Computed values

WC gives Ni5Si (No. 12) (remark: doubtful: it includes the strain energy of another functional's geometry) a formation enthalpy of -0.32 eV/atom.
rev-vdW-DF2 gives LuTeF (No. 63) a formation enthalpy of -2.55 eV/atom.
r2SCAN meta-GGA predicts that KGaOTe (Pmm2) has an average DOS within approximately ±0.2 eV of the Fermi level of 0.180 states/eV per atom and a Fermi-surface average of vF of 10.05 10⁵ m/s.
r2SCAN meta-GGA predicts that Au7Cu (I4/mmm) has a G_Hill of 20.95 GPa, a VRH Young's modulus of 60.12 GPa, a single-crystal elastic constant C11 of 169.7 GPa, a single-crystal elastic constant C12 of 148.1 GPa, a single-crystal elastic constant C13 of 143.3 GPa and a single-crystal elastic constant C33 of 170.0 GPa.
DFT (PBEsol) predicts that ZrSnO3 (No. 38) has a theoretical Eg (direct) of 2.365 eV.
vdW-DF-cx gives PbGaKS4 (No. 82) a theoretical band-gap energy of 1.73 eV.
r2SCAN meta-GGA predicts that In3BN2P2 (No. 156) ((0001) plane strained biaxially by -3.6%) has an a of 3.462 Å, a cell length c of 12.46 Å, a calculated density of 5.715 g cm⁻³, a nearest-neighbor distance averaged over all atoms of 2.025 Å, a shortest In–neighbor distance in the first coordination shell of 2.114 Å and a largest In–ligand distance in the first coordination shell of 2.163 Å.
DFT (PBEsol) predicts that CoBaO2H (No. 123) has a formation enthalpy of -1.43 eV/atom.
DFT (PBEsol) predicts that HgFeCd2Te4 (No. 25) (uniaxial [010] strain of +1.5%) has a magnetic moment per atom of 0.00 Bohr magnetons per atom.
DFT-LDA gives SnPt2Mn (No. 225) a formation enthalpy of -0.19 eV/atom.
DD-RSH-CAM gives BiCrBr6 (C2) a highest spin magnetic moment among all atomic sites of 3.137 μ_B.
HSE12 predicts that C20H8N2S4 (P21) has a theoretical Eg (direct) of 2.620 eV and a direction-averaged hole mass mh (harmonic mean) of 3.418 m_e.
MGGAC predicts that Y4CNS2 (No. 10) ((001) plane strained biaxially by +1.6%) has an average DOS within approximately ±0.2 eV of the Fermi level of 0.207 states/eV per atom.
r2SCAN meta-GGA predicts that GaAl2Zn3Rh6 (No. 65) has a calculated density of 9.783 g cm⁻³, a nearest-neighbor distance averaged over all atoms of 2.567 Å, an a of 4.210 Å, a unit cell dimension b of 12.63 Å, a cell length c of 5.984 Å and an average distance from the Rh site to its 8 nearest neighbors of 2.583 Å.
r2SCAN meta-GGA gives In4Cd3 (R-3m) a calculated density of 7.398 g cm⁻³, a nearest-neighbor distance averaged over all atoms of 3.063 Å, an a of 4.957 Å, a cell length c of 25.20 Å and an average distance from the Cd site to its 6 nearest neighbors of 3.063 Å.
CHGNet 0.3.0 (machine-learned potential) predicts that Ir7CoRu4 (No. 5) (uniaxial [010] strain of -1.2%) has a strain energy per atom of 1.536 meV per atom and a tension-positive uniaxial stress of -3.070 GPa.
DFT-LDA predicts that IrTlS2 (No. 194) has a formation enthalpy of -0.50 eV/atom.
HSE06 hybrid DFT predicts that BaSi4O9 (No. 188) has a theoretical band-gap energy of 6.22 eV.
HSE06+D3(BJ) gives Pt2TiSe3Te3 (No. 156) (at the lattice parameters of HfPt2Se3Te3) an average DOS within approximately ±0.2 eV of the Fermi level of 0.186 states/eV per atom.
rSCAN predicts that ZrCdN2 (No. 156) has a direction-averaged hole mass mh (harmonic mean) of 0.435 m_e.
PBEsol+DMFT predicts that titanium nitride bromide (TiNBr) (No. 166) ((0001) plane strained biaxially by +0.75%) has a max. long-lived d moment (PM state) of 0.000 μ_B and a maximum equal-time d-shell moment of 1.313 μ_B.
HSE06+D3(BJ) gives C6H2B2F2Se4 (P-1) a theoretical Eg (direct) of 3.951 eV.
DFT (PBEsol) predicts that Ti3Si (No. 225) has a magnetic moment per atom of 0.34 Bohr magnetons per atom.
PBEsol+SOC predicts that Sn2Co4CuMn (No. 123) has a magnetic moment per atom of 0.67 Bohr magnetons per atom.
B3LYP predicts that CrNa3H6 (No. 12) ((001) plane strained biaxially by -1.5%) has a magnetic moment per atom of 0.30 Bohr magnetons per atom.
DFT (PBEsol) predicts that Ni4LaCaGe4 (No. 123) has a formation enthalpy of -0.65 eV/atom.
r2SCAN meta-GGA gives iron(III) antimonate (FeSbO4) (No. 109) ((001) plane strained biaxially by -1.2%) a theoretical band-gap energy of 1.12 eV.
SG4 predicts that Sn2GaAlPb2H2 (No. 156) (remark: doubtful: it includes the strain energy of another functional's geometry) has a formation enthalpy of 0.18 eV/atom.
PET-OMat-S (machine-learned potential) predicts that Co8Pt (No. 139) has a lowest optical-branch frequency at the BZ center (negative for an imaginary mode) of 121.2 1/cm.
r2SCAN meta-GGA gives Mo2VTi2 (No. 166) a formation enthalpy of -0.07 eV/atom.
SCAN predicts that Ba5Ga5Sn (P-6m2) (+2.4% biaxial strain in the (0001) plane) has an average DOS within approximately ±0.4 eV of the Fermi level of 0.367 states/eV per atom.
HSE06 hybrid DFT gives ordered CdS0.5Te0.5 (No. 160) (ordered, space group R3m, 50% unlike pairs) an a of 4.396 Å, a cell length c of 43.31 Å, a calculated density of 5.285 g cm⁻³ and a nearest-neighbor distance averaged over all atoms of 2.626 Å.